DFT results

Cu_Si at the Σ3 (112)[1$\bar{1}$0] STGB in fluorite-structured CoSi$_2$, most energetically favourable site, 1 impurity atom per 1.04 nm² by r2SCAN meta-GGA => minimum Cu-Si distance from the solute 2.36 Å, minimum Cu-Co distance from the solute 2.44 Å, Bader charge on the Cu solute atom 0.02 e, Cu solute Voronoi volume 13.1 Å³